1. VAsBr, sheet: PBE+D3(BJ) net magnetic moment μ 0.32 Bohr magnetons per atom
2. CeYCu4Si2Ge2 (P4mm), 1 + 1 superlattice: DFT-PBEsol net magnetic moment μ 0.04 Bohr magnetons per atom
3. VSnSe4 (P-3m1, No. 164): DFT (LDA) net magnetic moment μ 0.18 Bohr magnetons per atom
4. Co2AgPd (P-6m2), 2 + 2 superlattice: DFT-PBE net magnetic moment μ 0.99 Bohr magnetons per atom
5. TaTiCo4Al2 (P4/mmm, No. 123), superlattice with 1/1 periodicity: DFT (LDA) (remark: doubtful) net magnetic moment μ 0.00 Bohr magnetons per atom
6. Fe2PdPtNi4 (Pm, No. 6), superlattice with 2/2 periodicity: AM05 net magnetic moment μ 1.16 Bohr magnetons per atom
7. CoO2, two-dimensional crystal, bilayer, parallel stacking, O over O: r2SCAN+D3(BJ) net magnetic moment μ 0.33 Bohr magnetons per atom
8. Mn6Hg2CN (P4/mmm, No. 123): DFT-PBE net magnetic moment μ 1.87 Bohr magnetons per atom
9. MnFe3Pt2Co2 (Amm2, No. 38): DFT (LDA) net magnetic moment μ 1.84 Bohr magnetons per atom
10. Fe4Co2AgAu (Pmmm, No. 47), superlattice with 1/1 periodicity: DFT-PBE net magnetic moment μ 1.76 Bohr magnetons per atom
11. CoCu (P4/mmm, No. 123), superlattice with 1/1 periodicity: LDA (VWN) net magnetic moment μ 0.84 Bohr magnetons per atom
12. CoPtNi2 (P2/m, No. 10): DFT-PBEsol net magnetic moment μ 0.84 Bohr magnetons per atom